[r²SCAN] RbZr4O2N3 [P6_3/mmc]: bulk modulus = 176 GPa
[r²SCAN] monoclinic TlGaS2: density = 5.56 g/cm³, energy above competing phases = -46 meV/atom, cohesive energy = 3.47 eV/atom [measured: density = 5.72 g/cm³ (single crystal, 293 K)]